DFT results

[TASK] Li₂ZnGeO₄ (space group Pc): computed min. direct gap minus E_g (TASK mGGA) = 0.00 eV
[TASK] wolframite InNbO₄: computed min. direct gap minus E_g (TASK mGGA) = 0.07 eV
[TASK] Zn4TeSe3 (space group R3m): computed min. direct gap minus E_g (TASK mGGA) = 0.00 eV
[TASK] Sr₃TiNb₄O₁₅ (space group Pc): computed min. direct gap minus E_g (TASK mGGA) = 0.49 eV
[TASK] CaZnOSe (space group P6₃mc): computed min. direct gap minus E_g (TASK mGGA) = 0.00 eV
[TASK] ZnGaAlS₄ (space group I4̄): computed min. direct gap minus E_g (TASK mGGA) = 0.29 eV
[TASK] defect chalcopyrite HgGa₂S₄: computed min. direct gap minus E_g (TASK mGGA) = 0.00 eV
[TASK] chalcopyrite CuGaTe₂: computed min. direct gap minus E_g (TASK mGGA) = 0.00 eV
[TASK] NbCl4 (space group C2/m): computed min. direct gap minus E_g (TASK mGGA) = 0.02 eV
[TASK] K₂NaTiOF₅ (space group I4mm): computed min. direct gap minus E_g (TASK mGGA) = 0.00 eV
[TASK] AuInSe₂ (space group I4̄2m): computed min. direct gap minus E_g (TASK mGGA) = 0.16 eV
[TASK] Zn₂As₂O₇ (space group C2/m): computed min. direct gap minus E_g (TASK mGGA) = 0.46 eV